DFT results

Within r2SCAN, Sn2GaMgSr [I-4m2, tetragonal] is found to have an avg. Im ε_inter for λ from 800 to 2500 nm of 20.
YNi3AuB [P6/mmm] was studied in r2SCAN, where its avg. Im ε_inter for λ from 800 to 2500 nm equals 40.
Within r2SCAN, SrCuAuGe2 [I-4m2] is found to have an avg. Im ε_inter for λ from 800 to 2500 nm of 13.
Within r2SCAN, Al2GaZr2 [Fdd2, orthorhombic] is found to have an avg. Im ε_inter for λ from 800 to 2500 nm of 28.